Calculated properties

| Formula | Symmetry | Functional | Remark | Maximum zone-center phonon frequency (no LO-TO splitting) [cm⁻¹] |
|---|---|---|---|---|
| Sr2CoHfO6 | P4/mmm | r²SCAN+U | has imaginary modes; without LO-TO splitting | 751 |
| SnGeTe2 | Pnma | r²SCAN+rVV10 | has imaginary modes; without LO-TO splitting | 186 |
| CsZn4P3 | P4/mmm | r²SCAN | without LO-TO splitting | 319 |
| CoP2O6 | C2/c | r²SCAN+U | without LO-TO splitting | 1330 |